DFT results

rhombohedral UCdO4 was studied in HSE06, where its calculated energy gap equals 3.53 eV.
Within PBEsol, La3AgO6 in P2/m is found to have a calculated min. direct gap of 1.259 eV.
monoclinic ScOF (+2% (001) biaxial strain, out-of-plane dimension fixed) was studied in PBEsol (remark: doubtful), where its hole conductivity effective mass (directional harmonic mean) equals 1.593 m_0.
Within LDA, GeF4 in I-43m (at 1 GPa) is found to have a calculated energy gap of 5.34 eV.
Within r2SCAN, Fe4CoPt3B4 in Amm2 is found to have a net magnetic moment μ of 1.00 μ_B/atom.
Sr2NiCuP2 in P-6m2 was studied in PET-OMat-S (machine-learned potential), where its formation energy per atom equals -0.84 eV per atom.
Within MACE-MPA-0 (machine-learned potential), CaGdIrPt in Amm2 is found to have a Voigt–Reuss–Hill shear modulus of 30.79 GPa, a Hill Young's modulus EH of 81.95 GPa, a Hill-averaged Poisson ratio of 0.331, an aggregate compressional wave velocity VP of 3.393 km s⁻¹, a transverse acoustic velocity vT in polycrystalline form of 1.706 km s⁻¹ and a Debye characteristic temperature from elastic data of 200.5 K.
Within optB86b-vdW, Rb2WClI2Br3 in Fmm2 is found to have a DOS near EF (about ±0.2 eV) of 1.216 states/eV per atom.